Simulation summary

SevenNet-l3i5 (machine-learned potential) run on TaMo3S7Te (Cm) (remark: doubtful: it includes the strain energy of another functional's geometry) finished: energy of formation = -0.82 eV/atom
DFT-PBEsol run on GaAlO3 (R3m) finished: energy of formation = -1.93 eV/atom
MACE-MPA-0 (machine-learned potential) run on Zr3MoN2 (Imm2) finished: energy of formation = -1.03 eV/atom
DFT (r2SCAN) run on CaCu5 (P6/mmm) finished: energy of formation = -0.11 eV/atom
DFT-PBE run on Pt2GeSi (Pmc21) finished: energy of formation = -0.56 eV/atom
DFT-PBEsol run on Ba2Ag2CTe (P-6m2) finished: energy of formation = 0.01 eV/atom
PET-MAD-S 1.6 (machine-learned potential) run on SnTaTe4 (P-6m2) (remark: doubtful: it includes the strain energy of another functional's geometry) finished: energy of formation = -0.10 eV/atom
DFT-PBEsol run on pyrochlore Bi2Sn2O7 (Fd-3m) finished: energy of formation = -1.55 eV/atom
optB88-vdW run on Ti2S3Se (P3m1) finished: energy of formation = -1.47 eV/atom
PET-OMAD-S (machine-learned potential) run on ordered TiSi0.875Ge0.125 (P2/m) (remark: doubtful) finished: energy of formation = -0.61 eV/atom
MACE-MPA-0 (machine-learned potential) run on CdPbSe2 (P4mm) (remark: doubtful: it includes the strain energy of another functional's geometry) finished: energy of formation = -0.33 eV/atom
DFT (r2SCAN) run on CaPt5 (P6/mmm) (remark: doubtful: it includes the strain energy of another functional's geometry) finished: energy of formation = -0.59 eV/atom
DFT-PBE run on TiAl3O6 (R3) (remark: doubtful: it includes the strain energy of another functional's geometry) finished: energy of formation = -2.86 eV/atom
DFT-PBEsol run on BaSnHf2O6 (P4/mmm) finished: energy of formation = -2.93 eV/atom
DFT-PBE run on TiTaNbC3 (I4mm) finished: energy of formation = -0.76 eV/atom
DFT-PBE run on ordered Cd0.875Mg0.125Se (P3m1) finished: energy of formation = -0.73 eV/atom